Simulation summary

With LAK on r²SCAN geometries, we obtain for AlSb (F-43m) with S on 1.56% of the Sb sites (2.7×10²⁰ cm⁻³) (periodic array of neutral dopants, at the undoped r2SCAN+rVV10 lattice, no spin-orbit coupling) (remark: not checked against measurements; its carriers are neither clearly free nor bound; the conduction band edge is ill-defined) a dopant-induced shift of the lowest CBM sublevel of -0.149 eV, a spectral weight of the lowest CBM-derived level of 26 %, a ΔEC on doping, 2nd-lowest sublevel of the split edge of 0.034 eV and a spectral weight of the second-lowest level of the split conduction band edge of 71 %.

With TASK on r²SCAN geometries, we obtain for silicon (space group Fd-3m) substitutionally doped with titanium to 3.9×10²⁰ atoms/cm³ (0.781 atomic percent) (periodic array of neutral dopants, at the undoped r2SCAN lattice, no spin-orbit coupling) (remark: not checked against measurements) a dopant-induced shift of the lowest CBM sublevel of -0.088 eV, a spectral weight of the lowest CBM-derived level of 60 %, a ΔEC on doping, 2nd-lowest sublevel of the split edge of 0.130 eV, a spectral weight of the second-lowest level of the split conduction band edge of 22 %, an energy shift upon doping of the third-lowest level of the split conduction band minimum of 0.237 eV and a weight of the third-lowest level split from the CBM of 13 %.

Calculations on MgZnO2 (Pmc21) with W on 12.5% of the Mg sites (2.6×10²¹ cm⁻³) (ordered alloy, periodic array of neutral dopants, at the undoped r2SCAN lattice, no spin-orbit coupling) with HSE06 on r²SCAN geometries (remark: not checked against measurements; the host is distorted throughout the cell; the conduction band edge is ill-defined) yield a change in energy on doping of the lowest minority-spin level arising from the splitting of the conduction band edge of -1.643 eV, a spectral weight, lowest split CBM level (minority spin) of 47 %, a minority-spin CB edge shift (doped − undoped), second-lowest split level of 1.044 eV and a spectral weight of the 2nd-lowest sublevel of the split CB edge for minority spin of 44 %.

With LAK on r²SCAN geometries, we obtain for Ge (Fd-3m) with O on 1.56% of the Ge sites (6.8×10²⁰ cm⁻³) (periodic array of neutral dopants, at the undoped r2SCAN lattice, site symmetry mm2, no spin-orbit coupling, conduction band edge taken at L) (remark: not checked against measurements; another form is close in energy, and other methods may prefer it) a dopant-induced shift of the lowest CBM sublevel of -0.149 eV, a spectral weight of the lowest CBM-derived level of 18 %, a ΔEC on doping, 2nd-lowest sublevel of the split edge of 0.062 eV, a spectral weight of the second-lowest level of the split conduction band edge of 34 %, an energy shift upon doping of the third-lowest level of the split conduction band minimum of 0.158 eV and a weight of the third-lowest level split from the CBM of 31 %.

With TASK on r²SCAN geometries, we obtain for hexagonal ZnO (P63mc) in which Bi substitutes for 1.39% of the Zn (dopant concentration 5.9×10²⁰ cm⁻³) (periodic array of neutral dopants, at the undoped r2SCAN lattice, no spin-orbit coupling) (remark: not checked against measurements) a dopant-induced shift of the lowest CBM sublevel of -2.296 eV, a spectral weight of the lowest CBM-derived level of 8 %, a ΔEC on doping, 2nd-lowest sublevel of the split edge of 0.120 eV and a spectral weight of the second-lowest level of the split conduction band edge of 90 %.

Calculations on cubic diamond (Fd-3m) with 1.56% substitution of C by Sb (dopant density 2.8×10²¹ cm⁻³) (periodic array of neutral dopants, at the undoped r2SCAN lattice, no spin-orbit coupling) with r2SCAN meta-GGA (remark: not checked against measurements) yield a dopant-induced shift of the lowest CBM sublevel of -0.320 eV, a spectral weight of the lowest CBM-derived level of 47 %, a ΔEC on doping, 2nd-lowest sublevel of the split edge of -0.067 eV and a spectral weight of the second-lowest level of the split conduction band edge of 48 %.

Calculations on crystalline GaAlAs2 (P-4m2) with 6.8×10²⁰ cm⁻³ of Cd impurities at 6.25% Ga-site occupancy (ordered alloy, periodic array of neutral dopants, at the undoped r2SCAN lattice, no spin-orbit coupling) with r2SCAN meta-GGA (remark: not checked against measurements) yield a dopant-induced shift of the lowest CBM sublevel of 0.040 eV, a spectral weight of the lowest CBM-derived level of 74 %, a ΔEC on doping, 2nd-lowest sublevel of the split edge of 0.254 eV, a spectral weight of the second-lowest level of the split conduction band edge of 13 %, an energy shift upon doping of the third-lowest level of the split conduction band minimum of 0.518 eV and a weight of the third-lowest level split from the CBM of 8 %.

Calculations on cubic ZnS (F-43m) with a 6.25% I fraction on the S sublattice (1.6×10²¹ cm⁻³) (periodic array of neutral dopants, at the undoped r2SCAN lattice, no spin-orbit coupling) with TASK on r²SCAN geometries (remark: not checked against measurements; the conduction band edge is ill-defined) yield a dopant-induced shift of the lowest CBM sublevel of -0.452 eV, a spectral weight of the lowest CBM-derived level of 46 %, a ΔEC on doping, 2nd-lowest sublevel of the split edge of 0.414 eV and a spectral weight of the second-lowest level of the split conduction band edge of 52 %.

With TASK on r²SCAN geometries, we obtain for R3m-structured InGaZnO4 with 7.7×10²⁰ Pb atoms per cubic centimeter in place of 6.25% of its In atoms (crystal with Ga and Zn in separate layers, periodic array of neutral dopants, at the undoped r2SCAN lattice, no spin-orbit coupling) (remark: not checked against measurements; the conduction band edge is ill-defined) a change in energy on doping of the lowest minority-spin level arising from the splitting of the conduction band edge of -0.711 eV, a spectral weight, lowest split CBM level (minority spin) of 45 %, a minority-spin CB edge shift (doped − undoped), second-lowest split level of 0.448 eV and a spectral weight of the 2nd-lowest sublevel of the split CB edge for minority spin of 54 %.

With TASK on r²SCAN geometries, we obtain for Zn2SnO4 (P4122):W_Sn 12.5%, 1.5×10²¹ cm⁻³ (periodic array of neutral dopants, at the undoped r2SCAN lattice, no spin-orbit coupling) (remark: not checked against measurements) a lowest majority-spin CBM sublevel shift (doped minus undoped) of -0.190 eV, a spectral weight of the lowest CBM-derived majority-spin level of 7 %, an energy shift upon doping of the second-lowest majority-spin level of the split conduction band minimum of 0.130 eV and a majority-spin spectral weight of the second-lowest split conduction-band-edge level of 89 %.

Calculations on InP (F-43m) at a substitutional B doping level of 3.1×10²⁰ cm⁻³ (In-site dopant fraction x = 1.56%) (periodic array of neutral dopants, at the undoped r2SCAN+rVV10 lattice, no spin-orbit coupling) with r2SCAN meta-GGA (remark: not checked against measurements) yield a dopant-induced shift of the lowest CBM sublevel of -0.092 eV, a spectral weight of the lowest CBM-derived level of 91 %, a ΔEC on doping, 2nd-lowest sublevel of the split edge of 0.551 eV and a spectral weight of the second-lowest level of the split conduction band edge of 7 %.

Calculations on Ge (Fd-3m) with O on 3.12% of the Ge sites (1.4×10²¹ cm⁻³) (periodic array of neutral dopants, at the undoped r2SCAN lattice, site symmetry mm2, no spin-orbit coupling, conduction band edge taken at L) with r2SCAN meta-GGA (remark: not checked against measurements; the host is distorted throughout the cell; another form is close in energy, and other methods may prefer it; its carriers are neither clearly free nor bound) yield a dopant-induced shift of the lowest CBM sublevel of -0.449 eV, a spectral weight of the lowest CBM-derived level of 7 %, a ΔEC on doping, 2nd-lowest sublevel of the split edge of -0.245 eV, a spectral weight of the second-lowest level of the split conduction band edge of 20 %, an energy shift upon doping of the third-lowest level of the split conduction band minimum of 0.144 eV and a weight of the third-lowest level split from the CBM of 24 %.

Calculations on GaSb (F-43m) with Si on 3.12% of the Ga sites (5.5×10²⁰ cm⁻³) (periodic array of neutral dopants, at the undoped r2SCAN+rVV10 lattice, no spin-orbit coupling) with TASK on r²SCAN geometries (remark: not checked against measurements) yield a dopant-induced shift of the lowest CBM sublevel of -0.135 eV, a spectral weight of the lowest CBM-derived level of 76 %, a ΔEC on doping, 2nd-lowest sublevel of the split edge of 0.106 eV and a spectral weight of the second-lowest level of the split conduction band edge of 22 %.

Calculations on hexagonal AlN (P63mc) in which C substitutes for 1.39% of the Al (dopant concentration 6.7×10²⁰ cm⁻³) (periodic array of neutral dopants, at the undoped r2SCAN lattice, site symmetry m, no spin-orbit coupling) with r2SCAN meta-GGA (remark: not checked against measurements; another form is close in energy, and other methods may prefer it; the conduction band edge is ill-defined) yield a change in energy on doping of the lowest minority-spin level arising from the splitting of the conduction band edge of -0.143 eV, a spectral weight, lowest split CBM level (minority spin) of 36 %, a minority-spin CB edge shift (doped − undoped), second-lowest split level of -0.014 eV and a spectral weight of the 2nd-lowest sublevel of the split CB edge for minority spin of 56 %.

With r2SCAN meta-GGA, we obtain for GaSb (F-43m) with 6.25% of the Sb atoms replaced by O (1.1×10²¹ cm⁻³) (periodic array of neutral dopants, at the undoped r2SCAN+rVV10 lattice, site symmetry 3m, no spin-orbit coupling) (remark: not checked against measurements; another form is close in energy, and other methods may prefer it; its carriers are neither clearly free nor bound; the conduction band edge is ill-defined) a dopant-induced shift of the lowest CBM sublevel of -1.056 eV, a spectral weight of the lowest CBM-derived level of 52 %, a ΔEC on doping, 2nd-lowest sublevel of the split edge of 0.701 eV, a spectral weight of the second-lowest level of the split conduction band edge of 26 %, an energy shift upon doping of the third-lowest level of the split conduction band minimum of 1.148 eV and a weight of the third-lowest level split from the CBM of 14 %.

With r²SCAN on r²SCAN+rVV10 geometries, we obtain for HfS2(P-3m1):Ta_Hf 11.1%, 1.7×10²¹ cm⁻³ (bulk layered crystal, periodic array of neutral dopants, at the undoped r2SCAN+rVV10 lattice, no spin-orbit coupling) (remark: not checked against measurements) a lowest majority-spin CBM sublevel shift (doped minus undoped) of -0.329 eV, a spectral weight of the lowest CBM-derived majority-spin level of 76 %, an energy shift upon doping of the second-lowest majority-spin level of the split conduction band minimum of 0.409 eV and a majority-spin spectral weight of the second-lowest split conduction-band-edge level of 22 %.

With r2SCAN meta-GGA, we obtain for AlN (hexagonal, P63mc) with 2.78% Bi occupancy on the N site (1.3×10²¹ cm⁻³) (periodic array of neutral dopants, at the undoped r2SCAN lattice, no spin-orbit coupling) (remark: not checked against measurements) a dopant-induced shift of the lowest CBM sublevel of -0.112 eV, a spectral weight of the lowest CBM-derived level of 84 %, a ΔEC on doping, 2nd-lowest sublevel of the split edge of 1.325 eV and a spectral weight of the second-lowest level of the split conduction band edge of 7 %.

With HSE06 on r²SCAN geometries, we obtain for Ti-substituted 4H-SiC (P63mc, dopant concentration 7.6×10²⁰ cm⁻³, 1.56% of C positions) (periodic array of neutral dopants, site beside 4 Si (quasi-cubic), at the undoped r2SCAN lattice, site symmetry m, no spin-orbit coupling) (remark: not checked against measurements) a dopant-induced shift of the lowest CBM sublevel of -0.037 eV, a spectral weight of the lowest CBM-derived level of 56 %, a ΔEC on doping, 2nd-lowest sublevel of the split edge of 0.372 eV and a spectral weight of the second-lowest level of the split conduction band edge of 19 %.

With HSE06 on r²SCAN+rVV10 geometries, we obtain for 2H-MoTe2 (P63/mmc) with I on 6.25% of the Te sites (1.6×10²¹ cm⁻³) (bulk layered crystal, periodic array of neutral dopants, at the undoped r2SCAN+rVV10 lattice, site symmetry 3m, no spin-orbit coupling) (remark: not checked against measurements; another form is close in energy, and other methods may prefer it; its carriers are neither clearly free nor bound; the conduction band edge is ill-defined) a dopant-induced shift of the lowest CBM sublevel of -0.673 eV, a spectral weight of the lowest CBM-derived level of 32 %, a ΔEC on doping, 2nd-lowest sublevel of the split edge of 0.135 eV and a spectral weight of the second-lowest level of the split conduction band edge of 50 %.

Calculations on 2H-MoTe2 (P63/mmc) with Re on 12.5% of the Mo sites (1.6×10²¹ cm⁻³) (bulk layered crystal, periodic array of neutral dopants, at the undoped r2SCAN+rVV10 lattice, site symmetry mm2, no spin-orbit coupling) with LAK on r²SCAN+rVV10 geometries (remark: not checked against measurements; another form is close in energy, and other methods may prefer it) yield a change in energy on doping of the lowest minority-spin level arising from the splitting of the conduction band edge of -0.096 eV, a spectral weight, lowest split CBM level (minority spin) of 53 %, a minority-spin CB edge shift (doped − undoped), second-lowest split level of 0.050 eV and a spectral weight of the 2nd-lowest sublevel of the split CB edge for minority spin of 34 %.

Calculations on InSb (F-43m) with S on 6.25% of the Sb sites (9.0×10²⁰ cm⁻³) (periodic array of neutral dopants, at the undoped r2SCAN+rVV10 lattice, no spin-orbit coupling) with TASK on r²SCAN geometries (remark: not checked against measurements) yield a dopant-induced shift of the lowest CBM sublevel of -0.358 eV, a spectral weight of the lowest CBM-derived level of 91 %, a ΔEC on doping, 2nd-lowest sublevel of the split edge of 1.631 eV and a spectral weight of the second-lowest level of the split conduction band edge of 7 %.

Calculations on Ge (Fd-3m) with Be on 0.781% of the Ge sites (3.4×10²⁰ cm⁻³) (periodic array of neutral dopants, at the undoped r2SCAN lattice, no spin-orbit coupling, conduction band edge taken at L) with TASK on r²SCAN geometries (remark: not checked against measurements) yield a dopant-induced shift of the lowest CBM sublevel of 0.036 eV, a spectral weight of the lowest CBM-derived level of 74 %, a ΔEC on doping, 2nd-lowest sublevel of the split edge of 0.098 eV and a spectral weight of the second-lowest level of the split conduction band edge of 20 %.

Calculations on SiGe (F-43m) with 6.25% of the Ge atoms replaced by V (1.5×10²¹ cm⁻³) (ordered alloy, periodic array of neutral dopants, at the undoped r2SCAN lattice, no spin-orbit coupling) with HSE06 on r²SCAN geometries (remark: not checked against measurements; its carriers are neither clearly free nor bound) yield a lowest majority-spin CBM sublevel shift (doped minus undoped) of 0.068 eV, a spectral weight of the lowest CBM-derived majority-spin level of 53 %, an energy shift upon doping of the second-lowest majority-spin level of the split conduction band minimum of 0.496 eV and a majority-spin spectral weight of the second-lowest split conduction-band-edge level of 35 %.

Calculations on Se-doped In2O3 (Ia-3, 6.25% of In sites substituted, 1.9×10²¹ cm⁻³) (periodic array of neutral dopants, site beside 6 O, at the undoped r2SCAN lattice, site symmetry 1, no spin-orbit coupling) with HSE06 on r²SCAN geometries (remark: not checked against measurements; another form is close in energy, and other methods may prefer it) yield a dopant-induced shift of the lowest CBM sublevel of -2.246 eV, a spectral weight of the lowest CBM-derived level of 16 %, a ΔEC on doping, 2nd-lowest sublevel of the split edge of 0.141 eV and a spectral weight of the second-lowest level of the split conduction band edge of 74 %.

Calculations on α-Ga2O3 (R-3c) doped with W on 6.25% of the Ga sites (2.6×10²¹ cm⁻³) (periodic array of neutral dopants, at the undoped r2SCAN lattice, no spin-orbit coupling) with r2SCAN meta-GGA (remark: not checked against measurements; the conduction band edge is ill-defined) yield a lowest majority-spin CBM sublevel shift (doped minus undoped) of 0.086 eV, a spectral weight of the lowest CBM-derived majority-spin level of 49 %, an energy shift upon doping of the second-lowest majority-spin level of the split conduction band minimum of 0.174 eV and a majority-spin spectral weight of the second-lowest split conduction-band-edge level of 47 %.